DFT results

When Mn5Si4O14 (P-1, No. 2) is calculated with r2SCAN+U, the shear modulus is 41 GPa and the Young's modulus is 102 GPa.

We ran r2SCAN on cubic double perovskite Ba2CaOsO6 and found that its shear modulus is 61 GPa and its Young's modulus is 158 GPa.

When iron digermanide (I4/mcm, No. 140) is calculated with r2SCAN, the shear modulus is 88 GPa and the Young's modulus is 212 GPa.

When NaSb(PO4)2 (C2/m) is calculated with r2SCAN+rVV10, the shear modulus is 40 GPa and the Young's modulus is 94 GPa.